With transition-state theory on r2SCAN-D4//PBE0-D3(BJ) with Lindemann falloff, we obtain for the gas-phase reaction NH2CH2CH2NH2 → CH2CHNH2 + NH3 (remark: the same calculation in ωB97M-V missed its lab check on main-group rates) a log10 k(T, p) in s⁻¹ for T = 300 °C, p = 100 Pa, bath gas N2 of -12.9.
With r2SCAN+rVV10, we obtain for Cl/Ru(0001) with 1.3 Cl atoms nm⁻² adsorbed on the originally clean surface (0.76 nm² supercell) a broken backbonds per supercell of 0.0.
Calculations on the gas-phase dissociative electron attachment e⁻ + GeH3Me → GeH3 + CH3⁻ with B2GP-PLYP-D3(BJ)//ωB97X-D3(BJ) (remark: not checked against measurements) yield a thermochemical threshold at 0 K of 3.33 eV.
Calculations on out-diffusion of hydrogen at the (111) face of rhodium (least strongly bound atom of the H adlayer (14.2 nm⁻², 8 per cell), from its lowest-energy site within 2.15 Å below the surface to its lowest-energy adsorption site, other adatoms remaining on the surface) with RPBE on rescaled rev-vdW-DF2 geometries (remark: not checked against measurements) yield an overall ΔE‡ (no ZPE correction) of 0.13 eV.
With DD-r2SCAN, we obtain for interstitial vanadium (V, which isn't a vacancy) in diamond cubic Si in Fd-3m (net spin 4 μB at charge +1 and 5 μB at charge 0) (remark: the spin is unsure; this level is far from its measurements; such values missed their lab check) a PL band width W(0 K) for electron capture by the +1 state of 0.07 eV and a PL FWHM (0 K, hole capture, initial charge 0) of 0.07 eV.
Calculations on the reaction C5H9O2* + H2 → tBuCOOH + H* at a full inhibitor layer of pivalic acid (bound by tBuCOOH + OH* → C5H9O2* + H2O; 2.8 per nm²) on amorphous SiO2 film surface with an areal OH density of 4.1/nm² (surface cell area 1.45 nm²) with ωB97M-V//r2SCAN+rVV10 (remark: r2SCAN+rVV10 missed its lab check on layers' densities and losses; one patch of a glass that a learned potential made; the slab has a lower form) yield an activation barrier from the adsorbed state of 2.08 eV, a ΔETS (vs. separated reactants) of 1.95 eV, a final-state energy with products adsorbed, relative to reactants at infinite separation of 0.56 eV, an energy of the separated products relative to the separated reactants of 1.18 eV and a by-product desorption energy of 0.61 eV.
Calculations on the intermediate in the aqueous cleavage of the Si-Br bond of Si(SiH3)3-Br (a cluster model of silicon after a halogen's etch) by HF2⁻ (3 further explicit waters, etchant at 1 mol/L, associative path; at this point: adduct) with ωB97M-V/SMD//B3LYP-D4 yield a Si-Br WBO (bond to leaving group) of 0.27, a charge of the central Si in Knizia's intrinsic atomic orbital scheme of 0.42 e, a partial charge on the leaving bromine from intrinsic atomic orbital analysis of -0.69 e and a Si-F WBO (newly formed bond) of 0.44.
With rev-vdW-DF2 with HSE06 band edges, we obtain for the Mo interstitial in alpha-tin monoxide in P4/nmm (chemical potentials referenced to the elemental phases) (remark: an unsure finite-size correction; a lower state may be missing; not checked against measurements) a ΔHf (EF = E_VBM + Eg/2) of 4.20 eV and a ground-state defect charge for EF − EV = Eg/2 of 0.00 e.